First-principles data

With DFT-HSE06, we obtain for O interstitial near the SiO2–Si(111) interface (5.6 Å into the amorphous SiO2 from interface 2, bonded to 2 Si at charge 0, bonded to 2 Si at charge -2) (remark: one site in one model; the defect moves or rebonds away from this site; its depth differs with its charge) a net spin magnetic moment in charge state -2 of 0.00 Bohr magnetons, a minimum bond length at the O atom (O–Si bond), charge state -2 of 1.602 Å and an IAO atomic charge of O for the defect in charge state -2 of -0.93 e.

Calculations on the O interstitial near the SiO2/4H-SiC(1-100) interface (1.8 Å into the 4H-SiC from interface 2, bonded to 1 C + 1 Si at charge +2, bonded to 3 Si at charge -2) with DFT-HSE06 (remark: one site in one model) yield a net spin magnetic moment in charge state -1 of 1 Bohr magnetons, a minimum bond length at the O atom (O–Si bond), charge state -1 of 1.571 Å, an IAO atomic charge of O for the defect in charge state -1 of -0.92 e and a max. Hirshfeld spin per atom (C, q = -1) of 0.62 Bohr magnetons.